Calculations on thermal ALD of ScSi from sequential ScI₃, SiCl₄ and H₂ pulses, in that order, on mixed Sc/Si-terminated ScSi(010) (c < a < b axis setting) (doses: 10 Pa for 2 s then 100 Pa for 10 s then 100 Pa for 10 s, with 5 s purges) with a mean-field microkinetic model on r2SCAN+rVV10//rev-vdW-DF2 (worse than guessing on published processes) (remark: this model missed its lab check; the model has no silicide that is richer in Si; saturation is unsure, as dense layers rebuild the surface; no growth of ScSi; that may be false, as this functional puts deposition too far uphill) yield a net Sc atom uptake per ALD cycle at 400 °C of 0.00 atoms/nm².